Calculated properties

A substitutional cadmium impurity at the zinc site (CdZn) in Ag1 Mg1 Zn1 (P6̄m2) (1 in 12) was studied in PBEsol, where its density of states within about 0.4 eV of the Fermi energy equals 0.263 states/eV per atom.

Within PBEsol, a substitutional vanadium impurity at the manganese site in Fe1 Ga2 Mn1 Pt2 Ti2 (P4̄m2) (1 in 4) is found to have a density of states within about 0.4 eV of the Fermi energy of 0.516 states/eV per atom, a spin polarisation near the Fermi level of -4.12 %, a cell spin magnetic moment of 6.353 Bohr magnetons and a largest local spin magnetic moment μ_spin of 1.545 Bohr magnetons.

Within optB86b-vdW, C2 In2 Ta1 Ti3 (P3m1) is found to have a density of states within about 0.4 eV of the Fermi energy of 0.388 states/eV per atom.

Ba2 P1 Sb2 Sc2 (I4/mmm) was studied in HSE06, where its density of states within about 0.4 eV of the Fermi energy equals 0.734 states/eV per atom.

Hf3 In4 N8 Zr1 (I4mm) was studied in r2SCAN, where its density of states within about 0.4 eV of the Fermi energy equals 0.168 states/eV per atom and its HfInN₂–ZrInN₂ mixing energy (P4/nmm endmembers as reference) equals -0.733 meV atom⁻¹.

F substituting for C in Nb2GaC MAX phase (P63/mmc) (1 in 8) was studied in r2SCAN+SOC, where its density of states within about 0.4 eV of the Fermi energy equals 0.375 states/eV per atom.

Cd substituting for Ge in β-MoGe2 (I4/mmm) (25% Cd) was studied in r2SCAN+SOC, where its density of states within about 0.4 eV of the Fermi energy equals 0.543 states/eV per atom.

A neutral aluminum-on-tin antisite (AlSn) in Al1 S2 Sn1 (R3̄m) (28-atom cell) was studied in r2SCAN, where its density of states within about 0.4 eV of the Fermi energy equals 0.147 states/eV per atom.

Within optB88-vdW, the neutral gallium self-interstitial (Gaᵢ) in Ga7 Pd1 Y2 (P4mm) (30-atom cell) is found to have a density of states within about 0.4 eV of the Fermi energy of 0.359 states/eV per atom.

Within GAM, a substitutional germanium impurity at the gallium site (GeGa) (5-fold site) in Au2 Ga2 Sr1 (Cmme) (1 in 12) is found to have a density of states within about 0.4 eV of the Fermi energy of 0.435 states/eV per atom.

Within HSE06+D3(BJ), Mo1 Se6 V2 (P1̄) is found to have a density of states within about 0.4 eV of the Fermi energy of 0.226 states/eV per atom.

A substitutional lithium impurity at the zinc site (LiZn) (site 2 of 3) in Ca2 Pd1 Pt3 Zn4 (P4̄m2) (1 in 16) was studied in PBEsol, where its density of states within about 0.4 eV of the Fermi energy equals 0.316 states/eV per atom.